Task: estimate the r2SCAN result for a Si dangling bond (backed by two Ge and one O) near the interface of HfO2/SiO2 on Si0.75Ge0.25(001) strained to Si (0.4 Å into the Si0.75Ge0.25 from interface 4, the lower (001) face of Si0.75Ge0.25 against SiO2, total charge 0, reaction: Si-H + H2S → Si-SH + H2) (remark: one path at one site in one model; the products have a lower arrangement; not checked against measurements).
Answer: FS energy vs. lone neutral passivated center and H2S(g) 0.00 eV